## ordered Hf0.75Ti0.25Se2 (P2/m, No. 10), neutral Hf_i, supercell size: 24 atoms, reference: pure elements
rev-vdW-DF2 results
remark: doubtful: it includes the strain energy of another functional's geometry
defect formation energy: -1.36 eV

## ordered W0.25Mo0.75(0 1 0) (Cmmm, No. 65), film 6.7 angstroms in thickness
PBE results
remark: doubtful
density of states N(E) averaged over approximately E_F ± 0.2 eV: 1.144 states/eV per atom

## Cd5S2SeTe2 (R3m)
Stillinger-Weber (force field) results
remark: without LO-TO splitting
highest optical phonon frequency at Γ: 349 cm^-1

## BiVS4 (P-6m2, No. 187), Sn_Bi, 1 of 4 replaced
LDA results
remark: doubtful: it includes the strain energy of another functional's geometry
energy of substitution: -1.18 eV

## ordered Sn0.5Ge0.5(1 0 0) (Fmmm, No. 69), film 8.2 angstroms in thickness
PBE results
WF: 4.17 eV

## Zn12SeSTe10 (P1, No. 1)
Stillinger-Weber (force field) results
bulk modulus: 63 GPa

## HgSiN2(11-20) (P3m1, No. 156), film 4.7 angstroms in thickness
PBE results
remark: doubtful: the cells may differ in a second way, such as a distortion that only some of them made, so their differences needn't come from the stated change
CBM depth below vacuum: 5.37 eV

## Bi2Te3 (R-3m), sheet, 3 layers
r2SCAN+D3(BJ) results
CBM depth below vacuum: 4.39 eV
expt.: Bi2Te3 (R-3m): electron affinity 5.2 eV